LaAlS2 (Pmn21) / PBEsol+D3 / V/N: 20 Å³ per atom
potassium hexafluoronickelate (Fm-3m, #225) / PET-OMat-S (machine-learned potential) / V/N: 16 Å³ per atom
Cd4 Mg1 O5 (I4/m, #87), (100) biaxial strain, ε = -1% / r²SCAN / V/N: 12 Å³ per atom
Ca3Cd2Sb4 (C2/m) / HSE06 / V/N: 29 Å³ per atom
Mg2Hg2ZnS5 (Cm) / AM05+U / V/N: 23 Å³ per atom
Ge4 S1 Se2 Te1 (P4/mmm, #123) / r²SCAN / V/N: 23 Å³ per atom
InNi2Sn (P4/mmm) / PET-OMat-S (machine-learned potential) / V/N: 16 Å³ per atom
In1 Pt5 (P-62m, #189) / r²SCAN / V/N: 16 Å³ per atom